Calculated properties

compound, symmetry, system, functional, result
Ag3Au3In2, C2, "+3% biaxial strain in (001), no Poisson relaxation", r²SCAN, mean distance to the nearest neighbour 2.959 Å; shortest distance from In to its first shell of neighbours 2.944 Å; longest distance from In to its first shell of neighbours 3.089 Å
ZrCu2Sn, P63/mmc, "-3.6% biaxial strain in (0001), no Poisson relaxation", HSE06, density of states within about 0.2 eV of the Fermi level 0.101 states/eV per atom